DFT results

MgSSe5Zn5 (No. 8), v(Se)^× defect (site 3 of 5), 36-atom cell; HSE06 (remark: doubtful: the k-mesh, or the interpolation on it, may be too coarse); computed widest gap near the Fermi level 2.589 eV; computed gap between filled and empty levels 2.589 eV
L12 Ir3Ta (No. 221); r2SCAN+SOC; formation energy -0.7 eV per atom
manganese iridium rhodium selenide Mn3IrRhSe8 (No. 8); r2SCAN (remark: not the ground state); volume 22 Å³ per atom
lithium cadmium indium selenide LiCdInSe3 (No. 1); r2SCAN+D4; volume 27 Å³ per atom
WPtAu (P4/nmm), (001) surface, 12.3 Å film; optB88-vdW; computed band gap 0.0 eV
rutile MoO2(101), 7.8 Å film; PBEsol; net magnetic moment 0.0 μB per atom
NaCd4As3 (R-3m), Bi substituting for Cd (4-fold site), 1 in 16; PBEsol; substitution energy 1.1 eV
BHf2N (No. 63); PBEsol; formation energy -1.3 eV per atom
TaTiMoPt intermetallic (No. 139); r2SCAN+SOC; density of states within about 0.4 eV of the Fermi level 0.665 states/eV per atom
aluminum germanide Al6Ge5 (No. 167), Si(Al) defect, 1 in 24; r2SCAN (remark: doubtful); substitution energy 1.3 eV
sodium beryllium phosphide NaBeP (No. 129), (100) facet, 11.2 Å film; r2SCAN+D4; computed band gap 1.8 eV
CaPtGa2 intermetallic (No. 63), (010) facet, 5.0 Å film; WC (remark: doubtful: it includes the strain energy of another functional's geometry); surface energy 1.1 J/m²
cinnabar-type HgTe, Fe(Hg) defect, 1 in 12; HSE06; computed widest gap near the Fermi level 1.238 eV; computed gap between filled and empty levels 1.238 eV; net spin moment of the cell 4 μB; largest spin moment on one atom 3.634 μB [observed: undoped HgTe (F-43m): band gap = 0.0 eV (300 K)]
Mg2YSi2 (P2/m), Sn substituting for Si, 1 in 12; HSE06; density of states within about 0.4 eV of the Fermi level 0.264 states/eV per atom
BaZn2Bi2 intermetallic (No. 164), (10-11) facet, 7.2 Å film; HSE06; computed smallest direct gap 0.875 eV
palladium mercury phosphide Pd5HgP (No. 123), Zn(Hg) defect, 1 in 4; optB88-vdW (remark: doubtful: it includes the strain energy of another functional's geometry); substitution energy -0.7 eV
calcium lanthanum silver telluride CaLaAgTe3 (No. 11), (010) facet, 10.8 Å film; vdW-DF-cx; electron affinity 3.9 eV
cesium mercury indium telluride CsHg2InTe4 (No. 23), Hg(i)^× defect, 32-atom cell, from the pure elements; PBEsol; formation energy 0.0 eV
Sr2Rh4Ga3Sn intermetallic (No. 115), Sn(Rh)^× defect (site 1 of 3), 30-atom cell, from the pure elements; optB88-vdW (remark: doubtful: it includes the strain energy of another functional's geometry); formation energy 1.6 eV
CoPtNi3 intermetallic (No. 107), (110) facet, 5.5 Å film; PBEsol; net magnetic moment 0.9 μB per atom
AlAs3B3N (No. 38); GFN1-xTB (tight binding); transverse speed of sound in a polycrystal 4.392 km/s; elastic Debye temperature 619.9 K
cadmium oxide CdO (No. 194), (0001) facet, 9.5 Å film; r2SCAN; surface energy 0.6 J/m² [observed: CdO (Fm-3m): mean surface energy = 0.5 J/m² (rough surface enthalpy from heat of dissolution of powder, heat of solution calorimetry)]
Pd3Ag8 intermetallic (No. 12), (100) facet, 8.6 Å film; r2SCAN; mean distance to the nearest neighbour 2.786 Å; distance between the film's outermost nuclei 8.034 Å; shortest distance between two atoms 2.765 Å
Rb2KAt3 (P-3m1); r2SCAN+SOC; hole mass (harmonic mean over directions) 0.726 m_e
AsO8PZn3 (No. 1); vdW-DF-cx (remark: doubtful: it includes the strain energy of another functional's geometry); formation energy -1.8 eV per atom
Au3Ag7Ga (P3), Cd substituting for Ag (next to 7 Ag, 2 Au and 2 Ga), 1 in 21; r2SCAN; substitution energy -0.1 eV
strontium copper rhodium antimonide SrCuRhSb2 (No. 129), (100) facet, 6.8 Å film; WC; surface energy 0.9 J/m²
Sr3Ag9Zn2 intermetallic (No. 71); PBEsol; bulk modulus 63 GPa
A15 Cr₃Ir, Bi on the Ir site, 1-in-8 replacement; HSE06; density of states within about 0.4 eV of the Fermi level 0.784 states/eV per atom
francium chromium selenide FrCrSe2 (No. 166); r2SCAN; net magnetic moment 0.8 μB per atom
Co5Pt7 intermetallic (No. 8), Pt(Co)^× defect (site 3 of 5), 36-atom cell; PBEsol; density of states within about 0.4 eV of the Fermi level 1.097 states/eV per atom; spin polarisation near the Fermi level -37.20 %; net spin moment of the cell 31.57 μB; largest spin moment on one atom 1.897 μB
yttrium iridium germanide YIrGe (No. 62); HSE06; density of states within about 0.4 eV of the Fermi level 0.253 states/eV per atom